Within HSE06 on r2SCAN geometries, an extra V atom in amorphous Si3N4 (charge +1, Fermi level at mid-gap, mean over cells' lowest sites) (remark: not checked against measurements; a learned potential made the glass; the guest binds to a flaw of the glass in some cells) is found to have a solution energy (atomic V reference) of -3.63 eV.
the aqueous reaction step SiF₃(Ge(GeH₃)₃) + H₂O₂ → SiF₃(OGe(GeH₃)₃) + H₂O (undissociated molecules at 1 mol/L in pure water, no explicit solvent) was studied in ωB97M-V/C-PCM//B3LYP-D4 (remark: checked against only a few measurements), where its ΔrG(25 °C) equals -447.9 kJ mol⁻¹.